Calculated properties

compound	system	functional	remark	result
reaction Ru(acac)2(CO)<sub>2</sub>* → Ru(CH<sub>3</sub>C(O)CHC(CH<sub>2</sub>)O)(acac)(CO)<sub>2</sub>* + H* on Ru(0001) predosed with 5.0 O per nm²	1.59 nm² cell, acac: acetylacetonate	harmonic transition-state theory on RPBE//rev-vdW-DF2	may be too fast, as any rise to the separated fragments isn't counted; the reactant is unbound in this method, so this means little	log10 k<sub>fwd</sub> (s⁻¹) at 200 °C 11.2; log10 k<sub>fwd</sub> (s⁻¹) at 300 °C 11.4; log10 k<sub>fwd</sub> (s⁻¹) at 400 °C 11.6
the reaction Ni(EtCp)* → Ni(cyclo[C(CHCH3)CHCHCHCH])* + H* on Al-terminated NiAl(100)	-	harmonic transition-state theory on optB88-vdW//rev-vdW-DF2	the same calculation in rev-vdW-DF2 missed its lab check on barriers	log10 k<sub>fwd</sub> (s⁻¹) at 200 °C 7.0; log10 k<sub>fwd</sub> (s⁻¹) at 300 °C 7.9; log10 k<sub>fwd</sub> (s⁻¹) at 400 °C 8.5; base-10 logarithm of the per-site reverse rate constant in s⁻¹ at 300 °C and unit coverages 4.0